crystal & symmetry & case & lab value & method & result \\
\hline
La2CCl & R-3m, no. 166 & - & - & r2SCAN meta-GGA & modulus of elasticity in shear 34.2 GPa; elastic modulus (E) 87.9 GPa; Poisson ratio 0.28; density ρ 5.70 g/cm³; bulk modulus (K) 67.7 GPa; elastic anisotropy index Aᵁ 0.85 \\
Sr2U(SeH)Se4 & Cmc2_1, no. 36 & - & - & r2SCAN+rVV10 & cell volume per atom 26 A^3/atom \\
Au3SnSb2 & I4/mmm, no. 139 & - & - & r2SCAN meta-GGA & unscreened plasma energy of the conduction electrons 7.89 eV; minimum unscreened plasma energy over polarizations 3.81 eV; lowest bulk plasmon energy 9.87 eV; Q_LSP (−ε′/ε″) at 633 nm 1.3; solar absorptance at zero transmittance 17 %; luminous transmittance of a 10 nm thick film 15 % \\
BaV2Cl6 & P-31m & - & - & r2SCAN+U+rVV10 shifted to the HSE06 gap & index of refraction at 589 nm for light polarized perpendicular to the c-axis 1.78; refractive index for 589 nm light polarised parallel to the c-axis 1.77 \\
Hf3TiZn2 & P4/mmm, no. 123 & - & - & r2SCAN meta-GGA & 5d orbital population per Hf atom (occupied states) 3.4; mean energy of the filled hafnium 5d states measured from the Fermi level -1.65 eV; 3d orbital population per Ti atom (occupied states) 2.9; mean energy of the filled titanium 3d states measured from the Fermi level -1.06 eV; 3d orbital population per Zn atom (occupied states) 9.9; mean energy of the filled zinc 3d states measured from the Fermi level -7.26 eV \\
Dy3NSe3 & Pnma, no. 62 & - & - & r2SCAN meta-GGA & K0 65 GPa \\
Sc2PtGe2 & P4/mbm, no. 127 & - & - & r2SCAN meta-GGA & resistivity–mean free path product along the worst axis 44.7 ×10⁻¹⁶ Ω m² \\
LiBa3IrO6 & C2/c & - & - & r2SCAN meta-GGA & E_hull 0.0 meV/atom; cohesive energy of the solid 5.17 eV/atom; density ρ 6.87 g/cm³; SOC-corrected formation energy -2.282 eV/atom \\
C30H22Cl4CuN8O4 & P-1, no. 2 & - & - & r2SCAN+rVV10 & magnetic moment per atom 0.0 Bohr magnetons per atom \\
CaFe2P2 & I4/mmm & - & - & r2SCAN meta-GGA & average Bader charge of Ca 1.45 e; average Bader charge of Fe 0.42 e; average Bader charge of P -1.14 e \\
Sr8Bi3AsI4 & R-3m, no. 166 & - & - & r2SCAN+rVV10 & EFG tensor eigenvalue Vzz for Bi 12.8 ×10²¹ V/m²; (Vxx − Vyy)/Vzz at the Bi site 0.61; magnitude of CQ(Bi) 131 MHz; highest zero-field quadrupole resonance frequency of the Bi nuclei 21.1 MHz; EFG tensor eigenvalue Vzz for As 4.13 ×10²¹ V/m²; (Vxx − Vyy)/Vzz at the As site 0.00 \\
In2VTe4 & P-3m1, no. 164 & - & - & r2SCAN+rVV10 & EFG tensor eigenvalue Vzz for In -8.61 ×10²¹ V/m²; (Vxx − Vyy)/Vzz at the In site 0.00; magnitude of CQ(In) 161 MHz; highest zero-field quadrupole resonance frequency of the In nuclei 26.8 MHz; EFG tensor eigenvalue Vzz for V 2.06 ×10²¹ V/m²; (Vxx − Vyy)/Vzz at the V site 0.00 \\
AlP & P4_2/mnm, no. 136 & - & AlP (F-43m): bulk modulus 95 GPa & r2SCAN meta-GGA & calculated dE_g^dir/d ln V 2.31 eV; bulk modulus (K) 82.0 GPa \\
K2CeTeO6 & Fm-3m & - & - & r2SCAN meta-GGA & heat of formation -2.2 eV/atom \\
MgTe & R-3m, no. 166 & - & - & r2SCAN+rVV10 & conduction-band effective mass 0.47 m_0 \\
CoPtZnGa & F-43m, no. 216 & - & - & r2SCAN meta-GGA & Fermi-level density of states g(EF) in the presence of SOC 0.21 per eV per atom \\
K2Na2Eu4Nb2O13 & C2/c, no. 15 & Eu-151 Mossbauer data & - & r2SCAN meta-GGA & average isomer shift relative to EuF3 1.0 mm/s \\
C8H3BrO4Zn & P21/c & - & - & r2SCAN+rVV10 shifted to the HSE06 gap & refractive index n (λ → ∞) 1.83; electronic contribution to the dielectric constant 3.36; optical constant n at 589 nm 1.89; Δn(λ → ∞) 0.328; optical birefringence at 589 nm 0.376; reciprocal dispersive power 19 \\
Ba2Pd6GeAs & R-3m, no. 166 & - & - & r2SCAN meta-GGA & heat of formation -0.7 eV/atom \\
BaSn(OH)6 & P2_1/c, no. 14 & - & - & r2SCAN meta-GGA & electron density-of-states effective mass 0.47 m_0; effective conduction band density of states (300 K) 8e+18 cm^-3; energy distance from the lowest conduction band to the next 1.48 eV; effective mass of holes 10 m_0; valence-band density-of-states effective mass 18 m_0; effective density of states for holes at room temperature 1.8e+21 cm^-3 \\
TaNi4Ga & C2/m, no. 12 & - & - & r2SCAN meta-GGA & Fermi-level density of states g(EF) in the presence of SOC 0.43 per eV per atom \\
Rb3BiPu2Te6 & C2/m, no. 12 & - & - & r2SCAN+rVV10 & Bi–Te nearest-neighbor distance 3.16 angstrom; Pu–Te nearest-neighbor distance 3.16 angstrom; Rb–Te nearest-neighbor distance 3.63 angstrom \\
Zr4CoNi3 & Pmm2, no. 25 & - & - & r2SCAN meta-GGA & stiffness matrix element C11 189 GPa; stiffness matrix element C12 118 GPa; stiffness matrix element C13 100 GPa; stiffness matrix element C22 203 GPa; stiffness matrix element C23 129 GPa; stiffness matrix element C33 206 GPa \\
BaZnOTe & Cmcm, no. 63 & - & - & r2SCAN+rVV10 & electron density-of-states effective mass 0.43 m_0; effective conduction band density of states (300 K) 7e+18 cm^-3; energy distance from the lowest conduction band to the next 1.27 eV; effective mass of holes 0.70 m_0; valence-band density-of-states effective mass 0.86 m_0; effective density of states for holes at room temperature 2e+19 cm^-3 \\